DFT results

When HfGeSi2O8 (Immm) is calculated with PET-OMAD-S (machine-learned potential), the Hill shear modulus is 136.3 GPa, the Young's modulus (Voigt–Reuss–Hill average) is 346.5 GPa, the isotropic Poisson ratio (VRH) is 0.271, the longitudinal wave speed c<sub>L</sub> in a polycrystal is 8.233 km/s, the transverse elastic wave velocity in the polycrystal is 4.614 km/s and the θ<sub>D</sub> from the mean sound velocity is 724.2 K.